r2SCAN+rVV10 run on Rb2CaCdAs2 [P-4m2, no. 115] finished: As 4p electron count per atom (filled states) = 4.8, VBM-referenced center of mass of the occupied As 4p partial DOS = -0.91 eV
DFT (r2SCAN) run on La11Ir4In9 [Cmmm, no. 65] finished: La 5d electron count per atom (filled states) = 2.2, centre of gravity of the occupied La 5d states with respect to the Fermi energy = -2.09 eV, La 4f electron count per atom (filled states) = 0.2, centre of gravity of the occupied La 4f states with respect to the Fermi energy = -1.49 eV, Ir 5d electron count per atom (filled states) = 8.0, centre of gravity of the occupied Ir 5d states with respect to the Fermi energy = -2.35 eV
r2SCAN+rVV10 run on LiSrTmCl6 [P-31c, no. 163] finished: Tm 5d electron count per atom (filled states) = 1.7, Cl 3p electron count per atom (filled states) = 5.6, VBM-referenced center of mass of the occupied Cl 3p partial DOS = -1.12 eV
r2SCAN+rVV10 run on SiS2-type beryllium chloride finished: Cl 3p electron count per atom (filled states) = 5.3, VBM-referenced center of mass of the occupied Cl 3p partial DOS = -1.75 eV
r2SCAN+rVV10 run on C17H9ClO3 [P-1, no. 2] finished: Cl 3p electron count per atom (filled states) = 5.0, VBM-referenced center of mass of the occupied Cl 3p partial DOS = -3.13 eV
DFT (r2SCAN) run on Pr6N3S4Cl [Pnma, no. 62] finished: Pr 5d electron count per atom (filled states) = 1.7, VBM-referenced center of mass of the occupied Pr 5d partial DOS = -2.41 eV, N 2p electron count per atom (filled states) = 4.0, VBM-referenced center of mass of the occupied N 2p partial DOS = -1.09 eV, S 3p electron count per atom (filled states) = 4.7, VBM-referenced center of mass of the occupied S 3p partial DOS = -2.03 eV
r2SCAN+U run on V3W(PO4)6 [P1] finished: O 2p electron count per atom (filled states) = 5.0, VBM-referenced center of mass of the occupied O 2p partial DOS = -4.09 eV
DFT (r2SCAN) run on Hf5ZrN3 [C2/m] finished: Hf 5d electron count per atom (filled states) = 2.8, centre of gravity of the occupied Hf 5d states with respect to the Fermi energy = -2.36 eV, Zr 4d electron count per atom (filled states) = 2.8, centre of gravity of the occupied Zr 4d states with respect to the Fermi energy = -2.29 eV, N 2p electron count per atom (filled states) = 4.1, centre of gravity of the occupied N 2p states with respect to the Fermi energy = -5.25 eV
DFT (r2SCAN) run on ordered BaIn0.25Ga0.75 [Pmm2, no. 25] finished: Ba 5p electron count per atom (filled states) = 6.0, centre of gravity of the occupied Ba 5p states with respect to the Fermi energy = -14.13 eV, In 5s electron count per atom (filled states) = 1.4, centre of gravity of the occupied In 5s states with respect to the Fermi energy = -5.15 eV, In 5p electron count per atom (filled states) = 2.8, centre of gravity of the occupied In 5p states with respect to the Fermi energy = -1.43 eV
DFT (r2SCAN) run on NbRu6Ga5 [Cmmm, no. 65] finished: Nb 4d electron count per atom (filled states) = 3.9, centre of gravity of the occupied Nb 4d states with respect to the Fermi energy = -3.23 eV, Ru 4d electron count per atom (filled states) = 7.4, centre of gravity of the occupied Ru 4d states with respect to the Fermi energy = -2.20 eV, Ga 4s electron count per atom (filled states) = 1.0, centre of gravity of the occupied Ga 4s states with respect to the Fermi energy = -7.43 eV
DFT (r2SCAN) run on ZnInAlF6 [Imma, no. 74] finished: Zn 3d electron count per atom (filled states) = 10, VBM-referenced center of mass of the occupied Zn 3d partial DOS = -3.44 eV, In 5s electron count per atom (filled states) = 1.9, VBM-referenced center of mass of the occupied In 5s partial DOS = -0.82 eV, In 5p electron count per atom (filled states) = 0.4, VBM-referenced center of mass of the occupied In 5p partial DOS = -3.10 eV
r2SCAN+rVV10 run on InGaTe3 [P21/c, no. 14] finished: Te 5s electron count per atom (filled states) = 1.7, VBM-referenced center of mass of the occupied Te 5s partial DOS = -10.72 eV, Te 5p electron count per atom (filled states) = 4.3, VBM-referenced center of mass of the occupied Te 5p partial DOS = -2.25 eV